Computed values

HISS predicts that hydrogen interstitial near the heterointerface of an amorphous HfO2 film on amorphous In2O3 (3.2 Å into the amorphous In2O3 from interface 1, bonded to 1 O at charge +1, bonded to 1 In at charge -1, Fermi level at the VBM of amorphous In2O3, against H2 molecules) (remark: one site in one model; includes a wider rearrangement of the stack; not checked against measurements) has an E_f (q = 0) of 3.40 eV.
r²SCAN+rVV10//rev-vdW-DF2 gives OH adsorbed on Ir(211) with an O precoverage of 9.1 nm⁻² (1.09 nm² cell) (remark: the same calculation in rev-vdW-DF2 missed its lab check on clean surfaces; the layer rearranges into a higher form than its reference, and a lower one may exist; the layer has a lower arrangement that the search missed; the search may have missed a lower arrangement of the layer) an energy of formation from H2O(g) and H2(g) of -0.07 eV and a ΔE_ads relative to the clean surface (positive = weaker adsorption) of 0.75 eV.
optB88-vdW//rev-vdW-DF2 predicts that CH3CHI on rhodium(111) with a Me-amd precoverage of 2.5 per nm² (1.57 nm² cell, Me-amd: N,N'-dimethylacetamidinate) (remark: the same calculation in rev-vdW-DF2 missed its lab check on clean surfaces) has an E_form (ref. CH4(g), HI(g), H2(g)) of 1.22 eV.
HISS predicts that an O atom in an interstitial position near the boundary between orthorhombic HfO2(100) and amorphous SiO2 (0.1 Å into the orthorhombic HfO2 from interface 1, bonded to 4 Hf at charge +1, bonded to 3 Hf at charge -2, Fermi level at the VBM of orthorhombic HfO2, against O2 molecules) (remark: one site in one model; its depth differs with its charge; not checked against measurements) has an E_f (q = -1) of 5.21 eV and an E_f (q = -2) of 7.60 eV.